Computed values

compound & symmetry & system & theory & remark & result \\
\hline
NbSn2S6 & P-3m1 & As substituting for S (site 3 of 3), 1 in 24 & LDA & - & density of states within about 0.4 eV of the Fermi level 0.226 states/eV per atom \\
CdO & Fm-3m & - & rSCAN & - & density of states within about 0.4 eV of the Fermi level 0.026 states/eV per atom \\
tetragonal PtSrGe3 & I4mm & Ca atom occupying a Sr lattice site, 20% Ca & PBEsol & - & density of states within about 0.4 eV of the Fermi level 0.317 states/eV per atom \\
HfTeS2 & - & freestanding sheet & r2SCAN & - & density of states within about 0.4 eV of the Fermi level 0.067 states/eV per atom \\
B2 MgY & Pm-3m & La substituting for Y, 1 in 16 & r2SCAN & - & density of states within about 0.4 eV of the Fermi level 0.959 states/eV per atom \\
tetragonal Cu3AsSe4 & I-42m & - & PBE & - & density of states within about 0.4 eV of the Fermi level 0.450 states/eV per atom \\
rhombohedral PbSi3 & R3m & As atom occupying a Si lattice site (next to 3 Pb and 1 Si), 8.33% As & PBEsol & - & density of states within about 0.4 eV of the Fermi level 0.234 states/eV per atom \\
trigonal CoRu6Mo3 & P3m1 & Cr atom occupying a Mo lattice site (site 1 of 3), 11.1% Cr & r2SCAN & - & density of states within about 0.4 eV of the Fermi level 0.936 states/eV per atom; spin polarisation near the Fermi level -5.84 %; net spin moment of the cell 7.422 μB; largest spin moment on one atom 2.259 μB \\
orthorhombic Al3CoTi2 & Pmm2 & Ga atom occupying an Al lattice site (site 5 of 6), 8.33% Ga & AM05 & - & density of states within about 0.4 eV of the Fermi level 0.815 states/eV per atom; spin polarisation near the Fermi level -0.30 % \\
double perovskite OsNaBa2O6 & - & neutral Ba vacancy, 30-atom cell & PBE & doubtful & density of states within about 0.4 eV of the Fermi level 0.194 states/eV per atom \\
rhombohedral aluminium & R-3m & - & r2SCAN & - & density of states within about 0.4 eV of the Fermi level 0.203 states/eV per atom \\
cubic Zn3V & Pm-3m & Ti atom occupying a vanadium lattice site, 1 in 8 & PBEsol & - & density of states within about 0.4 eV of the Fermi level 0.528 states/eV per atom \\
monoclinic ordered Sn0.5Ge0.5Se2 & P2/m & As atom occupying a Se lattice site (next to 2 Ge and 1 Sn), 1 in 16 & r2SCAN & - & density of states within about 0.4 eV of the Fermi level 0.232 states/eV per atom \\
MnP-type nickel monosilicide & Pnma & Au atom occupying a Ni lattice site, 25% Au & r2SCAN & - & density of states within about 0.4 eV of the Fermi level 0.339 states/eV per atom \\
rhombohedral elemental antimony & - & neutral interstitial C, 32-atom cell & LDA & - & density of states within about 0.4 eV of the Fermi level 0.348 states/eV per atom \\
Nb2CAs MAX phase & - & O atom occupying a C lattice site, 1 in 8 & r2SCAN & - & density of states within about 0.4 eV of the Fermi level 0.376 states/eV per atom \\
orthorhombic WThB4 & Cmmm & - & r2SCAN & - & density of states within about 0.4 eV of the Fermi level 0.296 states/eV per atom \\
orthorhombic MoW2Ge2Si4 & Fmm2 & neutral Ge antisite on the Si site (next to 4 Ge, 1 Mo, 1 Si and 4 W), 27-atom cell & LAK & - & density of states within about 0.4 eV of the Fermi level 0.110 states/eV per atom \\
cubic Hg2Cs & Fd-3m & - & revTPSS & doubtful & density of states within about 0.4 eV of the Fermi level 0.731 states/eV per atom \\
trigonal ordered NbW0.5Mo0.5S4 & P3m1 & Ta atom occupying a Nb lattice site (site 1 of 2), 25% Ta & optB88-vdW & doubtful & density of states within about 0.4 eV of the Fermi level 0.347 states/eV per atom \\
tetragonal Al4CuPt & I422 & Ru atom occupying a Pt lattice site, 1 in 4 & RPBE & - & density of states within about 0.4 eV of the Fermi level 0.381 states/eV per atom \\
SbNbSe4 & - & freestanding sheet, under +3% of biaxial strain in its plane & PBE & - & density of states within about 0.4 eV of the Fermi level 0.283 states/eV per atom \\
TaNbN2 & P-6 & Zr substituting for Ta (3-fold site), 1 in 9 & PBEsol & - & density of states within about 0.4 eV of the Fermi level 0.108 states/eV per atom \\
orthorhombic ordered Sn0.5Ge0.5 & Pmma & - & r2SCAN & - & density of states within about 0.4 eV of the Fermi level 0.081 states/eV per atom \\